{"compound": "Sn7BeMn4", "space_group": "Immm, No. 71", "system": "pair arrangement: intermediate", "method": "DFT (PBEsol)", "closest separation of the Be atom pair [angstrom]": 4.336}
{"compound": "As14Be2Te19", "space_group": "P1", "system": "close pair", "method": "r2SCAN+D3(BJ)", "closest separation of the Be atom pair [angstrom]": 4.253}
{"compound": "Zn8BeTe9", "space_group": "Cm, No. 8", "system": "short dopant–dopant distance", "method": "HSE06 hybrid DFT", "closest separation of the Be atom pair [angstrom]": 4.216}